Simulation summary

When Cl on O's site next to N on O's site in alpha-Al2O3 (space group R-3c) (charge 0, atom: Cl with 4 Al at 2.10 to 2.28 Å, 1 N at 2.67 Å and 5 O at 2.69 to 2.73 Å, part of the defect) is calculated with PBEsol ΔSCF on r2SCAN geometries (remark: such values missed their lab check, which had only other elements), the Cl 2p core-level binding energy shift relative to substitutional Cl on the O site in charge state +1 is -0.68 eV.